DFT results

Formula, System, Functional, Remark, "hop-rate prefactor across [010] (Vineyard, harmonic approximation) [THz]", "ν_imag at the saddle point (magnitude), across [010] [THz]"
Si atom adsorbed on the Si-terminated (101) surface of MoSi2 (space group C11b), "bulk-truncated surface, most stable termination", r²SCAN, not checked against measurements; this ideal face wouldn't be stable in equilibrium, 4.9, 2.7